Simulation summary

C16H13BF2O3 (space group P-1) | r2SCAN+rVV10 | number of electrons in occupied 2p states per C atom: 2.8 | VBM-referenced center of mass of the occupied C 2p partial DOS: -5.01 eV | number of electrons in occupied 1s states per H atom: 0.7 | VBM-referenced center of mass of the occupied H 1s partial DOS: -5.83 eV | number of electrons in occupied 2p states per B atom: 0.9 | VBM-referenced center of mass of the occupied B 2p partial DOS: -7.63 eV
BaFe2Se3 (space group Pmc2_1) | r2SCAN+rVV10 | number of electrons in occupied 5p states per Ba atom: 6.0 | VBM-referenced center of mass of the occupied Ba 5p partial DOS: -13.31 eV | number of electrons in occupied 3d states per Fe atom: 6.5 | VBM-referenced center of mass of the occupied Fe 3d partial DOS: -2.93 eV | number of electrons in occupied 4p states per Se atom: 5.0 | VBM-referenced center of mass of the occupied Se 4p partial DOS: -2.87 eV
Cr3Rh3Ir2 (space group Immm) | r2SCAN meta-GGA | number of electrons in occupied 3d states per Cr atom: 4.9 | occupied Cr 3d band center relative to the Fermi level: -2.10 eV | number of electrons in occupied 4d states per Rh atom: 8.2 | occupied Rh 4d band center relative to the Fermi level: -2.96 eV | number of electrons in occupied 5d states per Ir atom: 7.9 | occupied Ir 5d band center relative to the Fermi level: -3.60 eV
RuSiP3O11 (space group R-3c) | r2SCAN meta-GGA | number of electrons in occupied 2p states per O atom: 4.8 | VBM-referenced center of mass of the occupied O 2p partial DOS: -5.60 eV